WGeSi (#107), aluminum replacing germanium (Al_Ge), 1/9 substitution by rev-vdW-DF2 -> DOS within ~0.4 eV of E_F 0.223 states/eV per atom